{"formula": "amorphous In-Ga-Zn oxide (In:Ga:Zn = 2:1:2)", "case": "In atom (neighbours O at 2.17, 2.23, 2.23, 2.26, 2.27, 2.28 and 2.42 Å; nearest metal Ga at 3.07 Å; 4.16 Å from the defect) at an O vacancy (charge +1; the missing O was bonded to 1 In, 1 Ga and 1 Zn; nearest metals Zn at 1.8 Å, In at 1.9 Å, Ga at 2.4 Å, Zn at 3.0 Å and In at 3.3 Å)", "xc": "LAK on r²SCAN geometries", "remark": "not checked against measurements; a learned potential made the glass; the isotropic part lacks core polarization; this form is never the stable one in HSE06", "isotropic ¹¹⁵In hyperfine coupling [MHz]": 42.3, "principal ¹¹⁵In hyperfine value (smallest in size) [MHz]": 41.1, "principal ¹¹⁵In hyperfine value (middle in size) [MHz]": 41.2, "principal ¹¹⁵In hyperfine value (largest in size) [MHz]": 44.7}
{"formula": "low-density a-InGaZnO4 model with ρ = 5.53 g·cm⁻³", "case": "In atom (neighbours O at 2.11, 2.11, 2.22, 2.23 and 2.26 Å; nearest metal Ga at 2.95 Å; 2.41 Å from the defect) at an O vacancy (charge +1; the missing O was bonded to 2 In and 1 Ga; nearest metals Ga at 1.8 Å, In at 2.4 Å, In at 3.0 Å, Zn at 3.1 Å and In at 3.4 Å)", "xc": "LAK on r²SCAN geometries", "remark": "not checked against measurements; a learned potential made the glass; it may ionize in a larger cell; the isotropic part lacks core polarization; this form is never the stable one in HSE06", "isotropic ¹¹⁵In hyperfine coupling [MHz]": 167, "principal ¹¹⁵In hyperfine value (smallest in size) [MHz]": 163, "principal ¹¹⁵In hyperfine value (middle in size) [MHz]": 163, "principal ¹¹⁵In hyperfine value (largest in size) [MHz]": 177}
{"formula": "amorphous oxide of In and Zn in the atomic ratio 1:3", "case": "In atom (neighbours O at 2.04, 2.11, 2.13, 2.14 and 2.44 Å; nearest metal Zn at 3.06 Å; 2.52 Å from the defect) at an O vacancy (charge +1; the missing O was bonded to 2 In and 2 Zn; nearest metals In at 2.0 Å, Zn at 2.4 Å, In at 2.5 Å, Zn at 2.7 Å and Zn at 2.8 Å)", "xc": "HSE06 on r²SCAN geometries", "remark": "not checked against measurements; a learned potential made the glass; it may ionize in a larger cell; this method's Ga and In couplings were 30 to 70% too small in two measured radicals; the isotropic part lacks core polarization; this form is never the stable one in HSE06", "isotropic ¹¹⁵In hyperfine coupling [MHz]": 200, "principal ¹¹⁵In hyperfine value (smallest in size) [MHz]": 193, "principal ¹¹⁵In hyperfine value (middle in size) [MHz]": 194, "principal ¹¹⁵In hyperfine value (largest in size) [MHz]": 213}
{"formula": "amorphous oxide of In and Ga in the atomic ratio 2:1", "case": "In atom (neighbours O at 2.00, 2.07, 2.12, 2.15, 2.34 and 2.45 Å; nearest metal In at 2.96 Å; 5.21 Å from the defect) at an O vacancy (charge +1; the missing O was bonded to 2 In and 1 Ga; nearest metals Ga at 1.8 Å, In at 2.2 Å, In at 2.6 Å, In at 3.2 Å and In at 3.4 Å)", "xc": "HSE06 on r²SCAN geometries", "remark": "not checked against measurements; a learned potential made the glass; it may ionize in a larger cell; this method's Ga and In couplings were 30 to 70% too small in two measured radicals; the isotropic part lacks core polarization; this form is never the stable one in HSE06", "isotropic ¹¹⁵In hyperfine coupling [MHz]": 105, "principal ¹¹⁵In hyperfine value (smallest in size) [MHz]": 102, "principal ¹¹⁵In hyperfine value (middle in size) [MHz]": 103, "principal ¹¹⁵In hyperfine value (largest in size) [MHz]": 111}
{"formula": "a-InGaZnO (In:Ga:Zn = 5:1:6)", "case": "In atom (neighbours O at 2.07, 2.07, 2.13, 2.20 and 2.31 Å; nearest metal Ga at 3.21 Å; 3.05 Å from the defect) at interstitial H (charge 0; as H on metal; nearest metals Zn at 1.7 Å, Zn at 1.8 Å, Ga at 2.9 Å, In at 3.0 Å and Zn at 3.1 Å)", "xc": "r²SCAN", "remark": "a learned potential made the glass; the structure isn't a minimum in HSE06; this method's Ga and In couplings were 30 to 70% too small in two measured radicals; the isotropic part lacks core polarization; this form is never the stable one in HSE06", "isotropic ¹¹⁵In hyperfine coupling [MHz]": -44.1, "principal ¹¹⁵In hyperfine value (smallest in size) [MHz]": -42.7, "principal ¹¹⁵In hyperfine value (middle in size) [MHz]": -44.0, "principal ¹¹⁵In hyperfine value (largest in size) [MHz]": -45.5}
{"formula": "amorphous oxide of In and Zn in the atomic ratio 1:1", "case": "In atom (neighbours O at 2.06, 2.09, 2.09, 2.15 and 2.20 Å; nearest metal Zn at 3.01 Å; 4.21 Å from the defect) at interstitial H (charge 0; as H on metal; nearest metals Zn at 1.7 Å, In at 2.2 Å, Zn at 2.3 Å, In at 2.6 Å and Zn at 2.9 Å)", "xc": "HSE06 on r²SCAN geometries", "remark": "a learned potential made the glass; the structure isn't a minimum in HSE06; this method's Ga and In couplings were 30 to 70% too small in two measured radicals; the isotropic part lacks core polarization; this form is never the stable one in HSE06", "isotropic ¹¹⁵In hyperfine coupling [MHz]": -31.7, "principal ¹¹⁵In hyperfine value (smallest in size) [MHz]": -27.1, "principal ¹¹⁵In hyperfine value (middle in size) [MHz]": -33.3, "principal ¹¹⁵In hyperfine value (largest in size) [MHz]": -34.7}
{"formula": "a-InGaZnO (In:Ga:Zn = 4:2:3)", "case": "In atom (neighbours O at 2.06, 2.12, 2.15, 2.18 and 2.57 Å; nearest metal Ga at 3.08 Å; 2.17 Å from the defect) at an O vacancy (charge +1; the missing O was bonded to 3 In; nearest metals In at 1.9 Å, In at 2.2 Å, In at 2.3 Å, Ga at 3.0 Å and Zn at 3.1 Å)", "xc": "LAK on r²SCAN geometries", "remark": "not checked against measurements; a learned potential made the glass; it may ionize in a larger cell; the isotropic part lacks core polarization; this form is never the stable one in HSE06", "isotropic ¹¹⁵In hyperfine coupling [MHz]": 555, "principal ¹¹⁵In hyperfine value (smallest in size) [MHz]": 533, "principal ¹¹⁵In hyperfine value (middle in size) [MHz]": 534, "principal ¹¹⁵In hyperfine value (largest in size) [MHz]": 599}
{"formula": "a-InGaZnO (In:Ga:Zn = 1:1:2)", "case": "In atom (neighbours O at 2.05, 2.11, 2.15 and 2.17 Å; nearest metal Ga at 3.38 Å; 2.2 Å from the defect) at an O vacancy (charge +1; the missing O was bonded to 2 In and 1 Ga; nearest metals Ga at 1.8 Å, In at 2.2 Å, In at 2.2 Å, Ga at 3.3 Å and Ga at 3.5 Å)", "xc": "HSE06 on r²SCAN geometries", "remark": "not checked against measurements; a learned potential made the glass; it may ionize in a larger cell; this method's Ga and In couplings were 30 to 70% too small in two measured radicals; the isotropic part lacks core polarization; this form is never the stable one in HSE06", "isotropic ¹¹⁵In hyperfine coupling [MHz]": 485, "principal ¹¹⁵In hyperfine value (smallest in size) [MHz]": 477, "principal ¹¹⁵In hyperfine value (middle in size) [MHz]": 480, "principal ¹¹⁵In hyperfine value (largest in size) [MHz]": 498}